Calculated properties

compound; symmetry; system; method; remark; ΔE_f [eV]
Sr₂LuWO₆; C2/m; neutral Sr self-interstitial, 30-atom cell, μ_i = μ_i(pure element); AM05; doubtful: it includes the strain energy of another functional's geometry; 5.04
YSeF; Pnma; neutral H in an interstitial position, 24-atom cell, μ_i = μ_i(pure element); OFR2; doubtful: it includes the strain energy of another functional's geometry; 1.96
Pt₅S₄Se₆; P-3m1; neutral S self-interstitial, 45-atom cell, μ_i = μ_i(pure element); HSE06+D3(BJ); doubtful: it includes the strain energy of another functional's geometry; 0.86
Ba₄ScNb₃O₁₂; Im-3m; neutral vacancy on the Ba sublattice, 40-atom cell, μ_i = μ_i(pure element); MACE-MPA-0 (machine-learned potential); -; 2.58
PdAu₃Ag₅Sn₃; P3m1; neutral vacancy on the Pd sublattice, 48-atom cell, μ_i = μ_i(pure element); HSE06; doubtful: it includes the strain energy of another functional's geometry; 1.31
Sr₂CoAuN; P4/mmm; neutral vacancy on the Co sublattice, 30-atom cell, μ_i = μ_i(pure element); r²SCAN+rVV10; doubtful: it includes the strain energy of another functional's geometry; 0.66
Ca2IrPt3Al4; P-4m2; neutral Al interstitial, 30-atom cell, from the pure elements; r2SCAN; -; 2.08
InAuNiSn; P3m1; neutral In antisite on the Ni site (next to 2 Au, 3 In and 3 Sn), 36-atom cell, μ_i = μ_i(pure element); SevenNet-l3i5 (machine-learned potential); -; 1.12
Mg4Pb4S7Se; C2/m; neutral Pb vacancy (site 2 of 2), 32-atom cell, from the pure elements; HSE06; doubtful: it includes the strain energy of another functional's geometry; 2.43
LuScB₂O₆; R-3; neutral vacancy on the Lu sublattice, 40-atom cell, μ_i = μ_i(pure element); r²SCAN+D3(BJ); doubtful: it includes the strain energy of another functional's geometry; 15.79
Ti₂ZnAl; P4/mmm; neutral vacancy on the Ti sublattice, 32-atom cell, μ_i = μ_i(pure element); r2SCAN; -; 2.01
Mg3Y3IrPt2; P31m; neutral Mg vacancy, 27-atom cell, from the pure elements; LDA; doubtful: it includes the strain energy of another functional's geometry; 2.25